When a surface Al atom (bonded to 9 Al, and to Si of the adsorbate; level with the adsorbate-free surface's top heavy atom) beside the adsorbed product of the step SiH2Cl* → SiH2* + Cl* (earlier: SiH2Cl2 dissociates at its bond to Cl) on pristine aluminum (111) substrate (coverage 0.91 per nm²) is calculated with PBEsol ΔSCF on r2SCAN+rVV10 geometries (remark: its lab check passed, but had no case like this; the product may have lower forms), the binding energy of the Al 2p3/2 photoemission line (zero at the Fermi level, calibrated using one measured line) is 72.92 eV and the ΔBE(Al 2p3/2) vs. the substrate peak is 0.27 eV.
When a surface Al atom (bonded to 3 O, and to I of the adsorbate; 0.2 Å above the adsorbate-free surface's top heavy atom) beside intact adsorbed HI on clean α-Al2O3(0001) surface (coverage 0.73 per nm²) is calculated with r2SCAN ΔSCF on r2SCAN+rVV10 geometries (remark: its lab check passed, but had no case like this; its calibration, in a metal, may not carry over; at best metastable, as a reacted form is lower), the Al 2p3/2 core-level binding energy (CLBE, from the surface's pre-adsorption vacuum level, aligned to one measured peak) is 78.68 eV.
We ran HSE06 ΔSCF on r2SCAN+rVV10 geometries on a surface Al atom (bonded to F and 3 N; 1.7 Å below the adsorbate-free surface's top heavy atom; one of 2 alike) beside intact adsorbed WF6 on AlN(0001) with 0.75 F per top-layer Al atom (coverage 1.00 per nm²) (remark: its lab check passed, but had no case like this; the slab has an unscreened polarization field; the slab's own field lowers the top's lines by roughly 0.55 eV against the substrate's; its calibration, in a metal, may not carry over; a bond of the surface opens) and found that its Al 2p3/2 core-level binding energy (CLBE, from the surface's pre-adsorption vacuum level, aligned to one measured peak) is 79.73 eV.